clean Ru(0001) vs. a-Si$_{3}$N$_{4}$ bearing 4.3 NH$_{2}$/nm² and 4.3 NH/nm², initial uptake of bis(ethylcyclopentadienyl)ruthenium after the inhibitor chlorotrimethylsilane (100 Pa; a layer with a one-molecule gap in each cell wherever it stays), gas-phase precursor at a pressure of 10 Pa; transition-state theory on rev-vdW-DF2//r2SCAN+rVV10 (no better than guessing on published processes) (remark: this method missed its lab check on sticking probabilities; first steps on ideal surfaces, not a film's selectivity; one patch of a glass that a learned potential made; the slab has a lower form; this approach missed its lab check on selectivity; uptake on Ru(0001) may be too high; uptake on Si3N4 is rough); log10(R_Ru(0001)/R_Si$_{3}$N$_{4}$) for uptake at 150 °C 24.3; log10(R_Ru(0001)/R_Si$_{3}$N$_{4}$) for uptake at 250 °C 20.7; log10(R_Ru(0001)/R_Si$_{3}$N$_{4}$) for uptake at 350 °C 18.2